Simulation summary

When Hf$_2$CS (space group R3m) is calculated with r²SCAN, the formation energy is -1.47 eV/atom.
When BaAu2In (space group Pnma) is calculated with r²SCAN, the unscreened plasma energy of free electrons is 2.83 eV, the least unscreened plasma energy over polarisations is 2.04 eV, the lowest plasmon is 9.20 eV, the plasmonic quality −ε1/ε2 at 633 nm is 0.32, the sunlight absorbed by an opaque piece is 41 % and the daylight through a 10 nm film is 35 %.
When TaRh$_2$Cu (space group P4/mmm) is calculated with r²SCAN, the field gradient Vzz (Ta) is -2.22 ×10²¹ V/m², the field gradient's asymmetry (Ta) is 0.00, the quadrupole coupling size (Ta) is 170 MHz, the highest NQR line (Ta) is 36.4 MHz, the field gradient Vzz (Rh) is -7.87 ×10²¹ V/m² and the field gradient's asymmetry (Rh) is 0.88.
We ran r²SCAN on AgAu$_{14}$Al (space group P4/mmm) and found that its volume is 17.3 Å³/atom.
When Sr$_2$AgZn (space group Amm2) is calculated with r²SCAN, the elastic constant (C44) is 13.8 GPa, the elastic constant (C55) is 15.6 GPa and the elastic constant (C66) is 13.4 GPa.
When Sb$_2$PoSe$_2$ (space group R3m) is calculated with r2SCAN+rVV10 shifted to the HSE06 gap, the refractive index at long wavelengths is 5.71, the electronic permittivity is 32.6, the refractive index at 589 nm is 5.81, the birefringence at long wavelengths is 0.564, the birefringence at 589 nm is 2.235 and the onset of direct absorption at 1 per μm is 0.66 eV.
We ran r²SCAN on Ca$_2$Rh$_4$ZnSb$_3$ (space group P$\bar{4}$m2) and found that its elastic constant (C11) is 139 GPa, its elastic constant (C12) is 82.3 GPa, its elastic constant (C13) is 106 GPa, its elastic constant (C33) is 162 GPa, its elastic constant (C44) is 34.2 GPa and its elastic constant (C66) is 36.2 GPa.
When Na$_3$AcS$_3$ (space group R$\bar{3}$) is calculated with r2SCAN+rVV10, the mean Bader charge (Na) is 0.84 e, the mean Bader charge (Ac) is 2.06 e and the mean Bader charge (S) is -1.52 e.
We ran r²SCAN on V4Mo3Sn (space group P4/mmm) and found that its interband ε2 (0.5 eV) is 71, its interband ε2 (0.75 eV) is 62, its interband ε2 (1 eV) is 56, its interband ε2 (1.25 eV) is 59, its interband ε2 (1.5 eV) is 45 and its interband ε2 (2 eV) is 29.
When NaBaBi (space group P$\bar{6}$2m) is calculated with r2SCAN shifted to the HSE06 gap+SOC, the refractive index at 589 nm (across c) is 3.95 and the refractive index at 589 nm (along c) is 3.62.
We ran r2SCAN+rVV10 on Ti$_2$IrSe$_6$ (space group C2/m) and found that its formation energy is -0.97 eV/atom.
As measured, RbTaWO6 (Fd-3m) has a band gap of 3.8 eV (powder). We ran HSE on RbTaWO6 (space group Imma) and found that its theoretical band gap is 4.23 eV.